TASK run on O vacancy near the amorphous Al2O3/amorphous SiO2 interface, within non-crystalline Al2O3, 1.2 Å from interface no. 1 (remark: one site in one model; shallow levels aren't counted; a nearby site is lower; a lower state of another sort isn't counted; includes a wider rearrangement of the stack; a lower structure may be missing) finished: stable charge state at the a-Al2O3 VBM = 2 e, equilibrium defect charge in the n-type limit, EF = EC of amorphous Al2O3 = 0.00 e